Simulation summary

formula; space group; functional; cell volume per atom [Å³ per atom]
yttrium indium nitride Y5InN6; #12; PBEsol; 14